1. Sc$_5$CuSe$_4$ (space group I4/m, No. 87): r2SCAN meta-GGA formation energy from the elements -1.5 eV per atom
2. Zr3CdO (space group Cmcm): r2SCAN meta-GGA formation energy from the elements -1.2 eV per atom
3. CdSe (space group P3$_2$21, No. 154): vdW-DF-cx formation energy from the elements -0.5 eV per atom; vs lab value: CdSe (α, P63mc): formation enthalpy = -141.9 kJ/mol (298.15 K, from vapour pressure at 813-1013 K, Knudsen effusion)
4. CuYS$_2$ (space group P6$_3$/mmc, No. 194): r2SCAN meta-GGA formation energy from the elements -1.5 eV per atom
5. MgNiAl3 (space group P4/mmm): r2SCAN meta-GGA formation energy from the elements -0.3 eV per atom
6. GaMgY (space group P$\bar{6}$2m, No. 189): r2SCAN meta-GGA formation energy from the elements -0.6 eV per atom
7. Mg2Sn2AsP3 (space group C2): r²SCAN+rVV10 formation energy from the elements -0.4 eV per atom
8. CoLaSi$_2$ (space group Cmcm, No. 63): r2SCAN meta-GGA formation energy from the elements -0.7 eV per atom
9. ullmannite-type IrBiSe: r²SCAN+rVV10 formation energy from the elements -0.3 eV per atom
10. Co$_3$Fe$_2$ (space group I4/mmm, No. 139): r2SCAN meta-GGA formation energy from the elements -0.2 eV per atom
11. Sr4PtO6 (space group R-3c): r2SCAN meta-GGA formation energy from the elements -2.5 eV per atom
12. HgBeSe2 (space group I-42d): r²SCANh formation energy from the elements -0.6 eV per atom